Simulation summary

PET-OMat-S (machine-learned potential) gives CrMoCN (space group P-6m2, #187) a compression modulus of 344 GPa.